Calculated properties

- hydroxylated (001) surface of monoclinic HfO2 with 7.6 bridging OH groups per nm², surface Hf atom (bonded to 6 O, and to Cl of the adsorbate; 1.1 Å below the adsorbate-free surface's top heavy atom) beside reacted HCl (split into Cl (on Hf) and H (on O)), 0.95 nm⁻² coverage: r2SCAN ΔSCF on r2SCAN+rVV10 geometries (remark: its lab check passed, but had no case like this; its calibration, in a metal, may not carry over; other products may be lower; less sure for a transition metal in a compound) Hf 4f7/2 BE (vs. E_vac of the adsorbate-free surface, one-point calibration to experiment) 21.83 eV
- HfZrO4 (HZO) in Cmmm, Rh_Hf: r2SCAN with HSE06 band edges (remark: a further charge may be stable) lowest stable charge state -5 e
- GaP in F-43m, interstitial Li at the P core of the Lomer edge dislocation, Burgers vector 1/2⟨110⟩, line along ⟨110⟩, glide plane (001), core structure: 5/7 ring, one defect per 15.4 Å of line: DFT-r2SCAN (remark: this method missed its lab check in Si; may be much too strong, as the cell's other dislocations add to the shear; the core shifts or is rebuilt, so it depends on the defects' spacing; includes the potential of a charged line, which depends on the cell; the crystal between the cell's cores is strongly sheared) defect–dislocation binding energy at EF = EV + 0.34 eV, positive for attraction -0.07 eV, defect–dislocation binding energy at EF = EV + 1.14 eV, positive for attraction 0.67 eV
- SiH(CH3)3* dissociation to Si(CH3)3* and H* on the Mo(110) surface at a Cp precoverage of 2.3 nm⁻², periodic surface cell of 1.75 square nanometres: rev-vdW-DF2 (remark: this method missed its lab check on clean surfaces' barriers; an adsorbed state may be short-lived) activation energy from the adsorbed reactant 0.08 eV
- α-Al2O3 in R-3c, C on Al's site next to Mg on Al's site, charge -1, C1 symmetry, local vibrational mode: the highest of 2, mainly a stretch of O-C: RPBE at r2SCAN's lattice (remark: its lab check passed, but had no case like this) harmonic vibrational frequency 1123 1/cm
- amorphous gallium zinc oxide with an atomic Ga:Zn ratio of 2:1, O atom (bonded to 2 Ga and 1 Zn at 1.83 to 1.91 Å), pristine, quenched model 6: HSE06 on r2SCAN geometries (remark: such values missed their lab check; a learned potential made the glass) oxygen-17 quadrupolar coupling C_Q 5.64 MHz
- a 6-atom Sn cluster on bare TiC(100), lowest flat-lying form: r2SCAN+rVV10 minimum intra-cluster Sn-Sn bond length 2.93 Å, minimum distance to surface C atoms 2.22 Å, Q_Bader of the cluster 1.19 e, net spin magnetisation of the cluster by Hirshfeld partitioning 0.0 μ_B, metal–support adhesion energy of the whole cluster, with the free cluster held in its adsorbed shape (positive if bound) 12.30 eV
- gaseous CuCp(thf), name: (cyclopentadienyl)(tetrahydrofuran)copper: G0W0@ωB97X-D3(BJ)//ωB97X-D3(BJ) (remark: not checked against measurements) ionisation energy of occupied level 13, counted from the highest, degenerate levels grouped 15.4 eV, ionisation energy of occupied level 14, counted from the highest, degenerate levels grouped 16.4 eV, ionisation energy of occupied level 15, counted from the highest, degenerate levels grouped 16.5 eV, ionisation energy of occupied level 16, counted from the highest, degenerate levels grouped 16.9 eV, ionisation energy of occupied level 17, counted from the highest, degenerate levels grouped 17.4 eV, ionisation energy of occupied level 18, counted from the highest, degenerate levels grouped 18.0 eV
- reaction H2* → 2 H* on Ru(0001) precovered with 1.9 Me-amd per nm², 1.59 nm² cell, Me-amd: N,N'-dimethylacetamidinate: harmonic transition-state theory on RPBE//rev-vdW-DF2 log10 of the forward rate constant in s⁻¹ at 200 °C 13.0, log10 of the forward rate constant in s⁻¹ at 300 °C 13.1, log10 of the forward rate constant in s⁻¹ at 400 °C 13.1, log₁₀(k_−1/s⁻¹), reverse step, per site with θ = 1 for each reacting adsorbate, T = 300 °C 4.6, log10 of the unblocked reaction probability per gas-surface encounter at 300 °C (no blocking by the layer) -0.3
- H-terminated Si(100)-(2×1) (one H per dimer atom), band of the symmetric Si-Cl stretch of Cl bonded to Si (mixed with the Si-Si stretch of Si bonded to C, two Cl and Si; one mode per cell) at the reacting site after the step Si-H* + Si(nPr)Cl3 → Si-Si(nPr)Cl2* + HCl, slab model with a cell area of 1.2 nm²: r2SCAN+rVV10 (remark: the product may have lower forms) contrib. of named motion to band 55 %
- product complex of the gas-phase protolysis Rh(acac)(cod) + (CH3)3CNH2 → Rh((CH3)3CNH)(cod) + Hacac, singlet; Hacac: acetylacetone (enol), acac: acetylacetonate, cod: 1,5-cyclooctadiene: ωB97X-D3(BJ) H–O separation for the bond created by the reaction 1.00 Å, H-O Mayer bond order (bond formed by the reaction) 0.89
- α-cristobalite SiO2(101) with 4.9 single silanols per nm², band of the antisymmetric deformation of CH3 bonded to Hf (mixed with the bend of CH bonded to two C and Hf; 2 modes per cell) at the reacting site after the step O-H* + Hf(MeCp)2Me(OMe) → O-Hf(MeCp)Me(OMe)* + MeCpH, 1.6 nm² cell: r2SCAN+rVV10 (remark: not checked against measurements; the product may have lower forms) IR intensity per cell with the field normal to the surface 1.6 km/mol